Simulation summary

bixbyite In<sub>2</sub>O<sub>3</sub>, N<sub>O</sub>–F<sub>i</sub> center, charge -1, spin 1/2, about C1 symmetry, nucleus: F with 4 In at 2.22 to 2.41 Å and 4 O at 2.44 to 2.53 Å, part of the defect, 4.14 Å from the atom with the most spin by PBEsol on HSE06 geometries (remark: a lower, rearranged state exists) -> net spin on the atom (in its Voronoi cell) -0.001 electrons